Task: estimate the vdW-DF-cx result for an isolated sheet of trigonal ordered HfS0.5Se1.5 (space group P-3m1, #164) (1 layer).
Answer: IP 5.88 eV